Calculated properties

LDA gives RbKAl2Br8 [Cmmm] a calculated smallest direct gap of 2.275 eV. HSEsol gives ZnCd$_5$Te$_6$ [P31m] ((0001) biaxial strain, ε = -2%) a calculated smallest direct gap of 1.411 eV. revPBE gives Sc$_5$Al$_2$N$_7$ [C2/m] (-1.5% biaxial strain parallel to (001), zero out-of-plane strain) a calculated smallest direct gap of 1.273 eV. HSE06 predicts that a two-dimensional crystal of GeSb$_2$SeTe$_3$ (uniaxial ε = +1% along the shortest lattice translation) has a calculated smallest direct gap of 0.691 eV.